Relaxed structures from a DFT study of Ga on Zr's site next to Ti on Zr's site in ZrO2 (P21/c)

They can include metastable forms, forms that only their symmetry keeps from distorting, and reference structures, such as a clean host or a free molecule. Many lattices were held, and may come from another functional. Learned potentials proposed many of the starting structures, and made any amorphous part.

A supercell with the defect (1 Ga, 96 O, 1 Ti and 46 Zr atoms, charge -1), relaxed in r2SCAN:
144
Lattice="-4.2917 -10.4497 -5.2508 4.2917 -10.4497 5.2508 -11.1685 5.2249 5.2802" pbc="T T T"
Zr -3.391 -10.272 -3.77
O -4.951 -9.115 -2.774
O -4.504 -11.785 -2.45
O -4.48 -6.567 -2.495
O -2.598 -14.804 -1.857
O -2.617 -9.568 -1.829
O -7.77 -9.538 -1.821
O -2.608 -4.329 -1.83
Zr -6.069 -10.679 -1.501
Zr -6.039 -5.433 -1.507
Zr -3.805 -13.298 -1.105
Zr -8.97 -8.054 -1.084
Zr -3.808 -8.071 -1.114
O -2.101 -17.398 -0.799
O -2.088 -12.184 -0.806
O -7.286 -12.148 -0.764
O -12.407 -6.948 -0.783
O -7.251 -6.934 -0.789
O -2.09 -6.95 -0.805
O -0.246 -19.807 -0.246
O -5.384 -14.403 -0.117
O -0.227 -14.432 -0.118
O -10.528 -9.199 -0.099
O -5.383 -9.177 -0.119
O -0.199 -9.174 -0.118
O -10.554 -3.961 -0.111
O -0.23 -3.993 -0.113
O -5.367 -3.936 -0.12
O -4.922 -11.729 0.145
O -10.071 -6.5 0.131
O -4.911 -6.489 0.131
O -3.035 -13.973 0.793
O -8.204 -8.734 0.815
O -3.043 -8.739 0.798
O -13.404 -3.504 0.809
O -8.205 -3.509 0.808
O -3.026 -3.498 0.778
Zr -1.349 -18.091 1.1
Zr -6.504 -12.846 1.117
Zr -1.324 -12.841 1.109
Zr -11.639 -7.625 1.121
Zr -6.495 -7.616 1.116
Zr -1.332 -7.616 1.107
Zr -11.673 -2.403 1.106
Zr -6.488 -2.389 1.114
Zr -1.308 -2.361 1.11
Zr -4.244 -15.46 1.53
Zr 0.903 -15.463 1.524
Zr -4.252 -10.232 1.534
Zr 0.926 -10.208 1.52
Zr -9.411 -5.008 1.533
Zr -4.241 -4.983 1.519
Zr 0.923 -5.013 1.504
Zr -4.258 0.222 1.541
Zr -9.427 -10.259 1.55
O -2.524 -16.585 1.835
O -2.534 -11.354 1.833
O -7.688 -11.343 1.846
O -7.687 -6.114 1.834
O -2.528 -6.113 1.824
O -12.806 -6.114 1.853
O -7.699 -0.902 1.853
O -2.547 -0.899 1.856
O -5.817 -14.335 2.514
O -0.651 -14.322 2.51
O -10.978 -9.094 2.533
O -5.819 -9.107 2.519
O -0.67 -9.104 2.506
O -10.981 -3.879 2.52
O -5.821 -3.878 2.505
O -0.638 -3.888 2.505
O -5.828 1.352 2.525
O -0.183 -11.774 2.746
O -0.188 -6.57 2.743
O -5.358 -17.008 2.754
O -5.352 -11.792 2.766
O -10.464 -11.71 2.816
O -10.483 -6.562 2.77
O -5.35 -6.561 2.77
O -10.502 -1.334 2.771
O -5.362 -1.33 2.78
O -8.657 -14.762 3.421
O -3.473 -14.776 3.429
O -3.482 -9.552 3.432
O 1.666 -9.555 3.415
O -8.629 -9.543 3.447
O -8.644 -4.336 3.437
O -3.475 -4.308 3.417
O -8.654 0.893 3.451
Zr -6.947 -15.896 3.724
Zr -1.762 -10.666 3.739
Zr -1.767 -5.442 3.731
Zr -12.046 -10.692 3.761
Zr -6.933 -10.678 3.758
Zr -12.065 -5.444 3.752
Zr -6.925 -5.445 3.751
Zr -12.063 -0.222 3.761
Zr -6.948 -0.217 3.767
Zr -9.892 -13.304 4.126
Zr 0.485 -8.074 4.144
Zr -4.685 -13.283 4.161
Zr 0.549 -13.235 4.152
Zr -9.827 -8.056 4.172
Zr -4.694 -8.06 4.17
Zr -9.816 -2.826 4.167
Zr -4.714 -2.838 4.182
Zr -9.881 2.454 4.185
O -8.131 -12.182 4.463
O -2.966 -12.162 4.466
O 2.281 -12.113 4.454
O -8.12 -6.939 4.481
O -2.971 -6.936 4.459
O -8.098 -1.748 4.5
O -1.107 -9.179 5.14
O -6.268 -3.97 5.117
O -6.258 -9.186 5.159
O -10.945 -11.768 5.414
O -5.788 -11.73 5.395
O -0.62 -11.716 5.383
O -10.932 -6.496 5.4
O -5.791 -6.508 5.428
O -0.63 -6.49 5.378
O -10.916 -1.287 5.4
O -5.853 -1.324 5.448
O -10.789 3.784 5.576
O -9.079 -8.717 6.09
O -3.91 -8.739 6.06
O 1.229 -8.734 6.053
O -8.994 -3.462 6.078
O -3.913 -3.526 6.051
O -9.015 1.655 6.056
Ti -7.43 -2.361 6.349
Zr -7.378 -7.579 6.419
Zr -2.212 -7.601 6.37
Zr -5.118 -10.22 6.802
Zr -5.193 -4.962 6.801
O -8.541 -11.333 7.095
O -8.564 -6.083 7.095
O -3.435 -6.122 7.095
O -8.489 -0.985 7.071
O -6.698 -3.681 7.641
O -6.679 -9.058 7.79
O -6.315 -6.436 8.119
Ga -7.919 -5.402 8.924
